Computed values

Task: estimate the r2SCAN result for W4Ti3 in No. 166.
Answer: formation enthalpy 0.0 eV/atom

Task: estimate the PET-OMat-S (machine-learned potential) result for Ga2Sr3As4 in No. 12.
Answer: formation enthalpy -0.8 eV/atom

Q: What does SevenNet-l3i5 (machine-learned potential) give for InZn2AuLa in No. 119?
A: The formation enthalpy is -0.5 eV/atom.

Q: What does r2SCAN give for In3AlO4 in No. 38?
A: The formation enthalpy is -1.8 eV/atom.

Q: What does OFR2 give for CoMgK2H6 in No. 164 (remark: doubtful: it includes the strain energy of another functional's geometry)?
A: The formation enthalpy is -0.3 eV/atom.

Q: What does SevenNet-0 (machine-learned potential) give for Ag3SbO4 in No. 91?
A: The formation enthalpy is -0.7 eV/atom.

Q: What does PET-OMAD-S+D3(BJ) (machine-learned potential) give for Sn2Au3AgS4Te2 in No. 1?
A: The formation enthalpy is -0.1 eV/atom.

Task: estimate the SOGGA result for ZrYP2 in No. 166 (remark: doubtful: it includes the strain energy of another functional's geometry).
Answer: formation enthalpy -1.5 eV/atom

Q: What does PBEsol give for Y6SbP2S3 in No. 12?
A: The formation enthalpy is -1.8 eV/atom.

Task: estimate the WC result for ReMoS4 in No. 7 (remark: doubtful: it includes the strain energy of another functional's geometry).
Answer: formation enthalpy -0.7 eV/atom

Q: What does rev-vdW-DF2 give for ZrSc3O6 in No. 11 (remark: doubtful: it includes the strain energy of another functional's geometry)?
A: The formation enthalpy is -3.6 eV/atom.

Task: estimate the LDA result for SnCu2Sc2 in No. 127 (remark: doubtful: it includes the strain energy of another functional's geometry).
Answer: formation enthalpy -0.5 eV/atom

Q: What does rMS-RPBEl give for Ti5Mo3Al4N4 in P3m1 (remark: doubtful: it includes the strain energy of another functional's geometry)?
A: The formation enthalpy is -0.8 eV/atom.

Task: estimate the LDA result for Ti2F3Br3 in No. 38 (remark: doubtful: it includes the strain energy of another functional's geometry).
Answer: formation enthalpy -2.4 eV/atom

Q: What does vdW-DF-cx give for GaRh6Mo in No. 123 (remark: doubtful: it includes the strain energy of another functional's geometry)?
A: The formation enthalpy is -0.3 eV/atom.

Q: What does r2SCAN give for Mg2CdHf3N6 in P31m?
A: The formation enthalpy is -1.4 eV/atom.

Q: What does PET-OMAD-S (machine-learned potential) give for Sc4Mo4B3C3 in P-1?
A: The formation enthalpy is -0.4 eV/atom.

Q: What does optB88-vdW give for Zr2Ti4TaMoGe4 in I4mm (remark: doubtful: it includes the strain energy of another functional's geometry)?
A: The formation enthalpy is -0.5 eV/atom.

Q: What does WC give for ScNaCs2H6 in No. 225?
A: The formation enthalpy is -0.4 eV/atom.

Q: What does PET-MAD-S 1.6 (machine-learned potential) give for BaAg2Te2 in Pnma?
A: The formation enthalpy is -0.9 eV/atom.

Q: What does MACE-MPA-0 (machine-learned potential) give for CuAu8 in No. 139?
A: The formation enthalpy is 0.0 eV/atom.

Q: What does OFR2 give for AuNb3 in No. 223?
A: The formation enthalpy is -0.1 eV/atom.

Q: What does LDA give for Sn3Cu2 in No. 167 (remark: doubtful: it includes the strain energy of another functional's geometry)?
A: The formation enthalpy is 0.0 eV/atom.

Task: estimate the MACE-MPA-0 (machine-learned potential) result for GaAlP2 in R-3m.
Answer: formation enthalpy -0.3 eV/atom

Q: What does OFR2 give for AlMo2C in No. 160 (remark: doubtful: it includes the strain energy of another functional's geometry)?
A: The formation enthalpy is -0.2 eV/atom.

Task: estimate the WC result for V2Ta2PbO11 in No. 166 (remark: doubtful: it includes the strain energy of another functional's geometry).
Answer: formation enthalpy -2.6 eV/atom

Q: What does PBEsol give for Cu3Au4 in No. 139?
A: The formation enthalpy is 0.0 eV/atom.

Q: What does PBEsol give for Au2Ag8In in C2/m?
A: The formation enthalpy is -0.1 eV/atom.

Q: What does r2SCAN give for NbSi2C3 in No. 44?
A: The formation enthalpy is 0.0 eV/atom.

Q: What does HSE06 give for Ca4Po3Te in No. 221?
A: The formation enthalpy is -1.6 eV/atom.

Q: What does HSE06 give for a nanosheet of Bi2SbGaTe6 in No. 6 (1 layer) (remark: doubtful: it includes the strain energy of another functional's geometry)?
A: The formation enthalpy is -0.2 eV/atom.

Q: What does PET-OMat-S (machine-learned potential) give for CoFe7 in No. 69?
A: The formation enthalpy is 0.1 eV/atom.